Computed values

r²SCAN predicts that the Al-W pair (Al on Cu's site and W on Cu's site) in Cu (Fm-3m) (108-site supercell, 4.42 Å apart, on lattice sites 4.37 Å apart, sharing 2 host neighbours) (remark: this method missed its lab check on indium's pairs in Cu and Ag) has an E_bind (> 0 attractive, < 0 repulsive) of 0.041 eV.
HSE06+rVV10 on r²SCAN+rVV10 geometries predicts that single Ca atom on S-deficient freestanding monolayer 1T-TiS₂, one S atom removed from the top surface (remark: the same calculation in r2SCAN+rVV10 missed its lab check) has an E_ads at the most favorable site, referenced to the isolated atom, positive for binding of 4.36 eV, a penetration transition-state energy vs. free atom of -1.98 eV, a relative energy of the deepest site (zero: adatom on pristine sheet) of 0.00 eV and a ΔE_TS for passing through the sheet (ref. adatom on pristine sheet) of 2.38 eV.